When the TiGeSi (010) surface in #63 is calculated with the study of adsorption in HSE06+D4 (starting from r2SCAN's structures), the hydrogen adsorption energy E_ads at the HSE06-D4 level is 0.05 eV.